compound; space group; functional; ionisation energy by HSE06 [eV]; electron affinity by HSE06 at the most stable face [eV]
F8MnNi(010) slab; P2/c, monoclinic; HSE06, as a correction to r²SCAN+rVV10; 11.77; 8.74